First-principles data

Sc-Ti-Ag compound ScTiAg4 (space group P4/mmm) / r²SCAN + spin-orbit coupling / orbital contribution to the Ti magnetic moment with spins oriented along the c axis: 0.011 μ_B
gadolinium iodide (GdI2) (space group P63/mmc) / r²SCAN + spin-orbit coupling / orbital contribution to the Gd magnetic moment with spins oriented along the c axis: -0.033 μ_B / orbital contribution to the I magnetic moment with spins oriented along the c axis: 0.004 μ_B / Gd orbital moment for magnetization along the a axis: -0.016 μ_B / I orbital moment for magnetization along the a axis: 0.003 μ_B
yttrium manganese nickel phosphide (Y2MnNi3P4) (space group P-4m2) / r²SCAN + spin-orbit coupling / orbital contribution to the Mn magnetic moment with spins oriented along the c axis: 0.007 μ_B / Mn orbital moment for magnetization along the a axis: 0.021 μ_B
V-Cr-Fe compound V5CrFe2 (space group I4/mmm) / r²SCAN + spin-orbit coupling / orbital contribution to the Cr magnetic moment with spins oriented along the c axis: -0.006 μ_B / orbital contribution to the Fe magnetic moment with spins oriented along the c axis: 0.039 μ_B / Cr orbital moment for magnetization along the a axis: -0.006 μ_B / Fe orbital moment for magnetization along the a axis: 0.038 μ_B
Ti3VIn2N2 (space group P3m1) / r²SCAN + spin-orbit coupling / V orbital moment for magnetization along [0.50 1 −0.56]: -0.014 μ_B / V orbital moment for magnetization along [0.50 1 0.06]: -0.016 μ_B
SnMnLaBaO6 (space group Cm) / r²SCAN + spin-orbit coupling / Mn orbital moment for magnetization along [−0.16 0 1]: -0.003 μ_B
lead palladium iridium oxide (PbPdIrO6) (space group P-31c) / r²SCAN + spin-orbit coupling / orbital contribution to the Ir magnetic moment with spins oriented along the c axis: -0.011 μ_B / orbital contribution to the O magnetic moment with spins oriented along the c axis: 0.014 μ_B / Ir orbital moment for magnetization along [1 −1 0]: 0.044 μ_B / O orbital moment for magnetization along [1 −1 0]: 0.011 μ_B
NbFeCoIr (space group Pmmm) / r²SCAN + spin-orbit coupling / orbital magnetic moment of cobalt with spins along the b axis: 0.033 μ_B / orbital magnetic moment of iridium with spins along the b axis: -0.009 μ_B